At the PBEsol level, TaFeO₂S₂ (P2/m, monoclinic) shows a mass per unit volume of 6.352 g/cc, a ⟨d_NN⟩ of 2.107 angstrom, an a-axis lattice constant of 5.386 angstrom, a lattice parameter b of 3.085 angstrom, a length of lattice vector c of 10.59 angstrom and a ∠(a, c) of the conventional cell of 98.54 °.
At the PBE+D3(BJ) level, 4H-zinc(II) sulfide (initial structure: P63mc, variant 2) (remark: doubtful: it includes the strain energy of another functional's geometry) shows a ΔE relative to P63mc (form 1) of 0.62 meV per atom.
According to MS2, Ga₂InLuO₆ (P3̄m1, trigonal) ((0001) biaxial strain, ε = -3%) has a computed band gap of 1.88 eV.
According to PBEsol, ScInN2 (P3m1) (+1.5% biaxial strain in the (0001) plane) has an ε_s of 13.8.